r2SCAN+U+rVV10 run on NaBiVCl₆ [P3̄1c, no. 163] finished: absolute value of the spin moment μS at the V site (SOC included) = 2.50 Bohr magnetons, total spin moment M_spin with spin–orbit coupling (SOC) = 2.99 μB per formula unit
r2SCAN shifted to the HSE06 gap run on La₂TeO₅ [P2₁/c, no. 14] finished: refractive index (589 nm, 35° from c) = 2.08, real part of the refractive index for E ∥ b at 589 nm = 2.12, index of refraction at 45° to the a-axis for a wavelength of 589 nm = 2.20
r²SCAN run on NiAu2Zn5 [I4/mmm] finished: shear modulus = 27.2 GPa, Young's modulus = 76.3 GPa, Poisson coefficient = 0.40, density = 11.4 g/cm³, bulk modulus of elasticity = 128 GPa, universal elastic anisotropy index = 15
r2SCAN+rVV10 run on AgFe₂GaTe₄ [I4̄2m, no. 121] finished: average QTAIM atomic volume of Ag = 24.5 Å³, average QTAIM atomic volume of Fe = 16.5 Å³, average QTAIM atomic volume of Ga = 18.1 Å³, average QTAIM atomic volume of Te = 38.6 Å³